Simulation summary

At the r2SCAN+U level, CaCu2AuTc4O12 (space group Immm) shows a K0 of 223 GPa.